Calculated properties

Q: What does HSE06 give for C16H10HgN4O2 [P-1]?
A: The theoretical band gap is 2.68 eV.

Task: estimate the r²SCAN result for Pt6In5B2 (platinum indium boride) [No. 189].
Answer: reflectance (450 nm) 53 %, reflectance (550 nm) 51 %, reflectance (633 nm) 48 % and reflectance (650 nm) 48 %